Q: What does r²SCAN give for Y4Ni3Pt (space group P4/mmm)?
A: The volume is 19.7 Å³ per atom.

Task: estimate the SevenNet-l3i5 (machine-learned potential) result for Sc2Fe2CoAl (space group C2/m) (-2% biaxial strain in the (100) plane).
Answer: total energy per atom referenced to zero strain 5.597 meV/atom and average of the two in-plane principal stresses (tension taken as positive) -3.074 GPa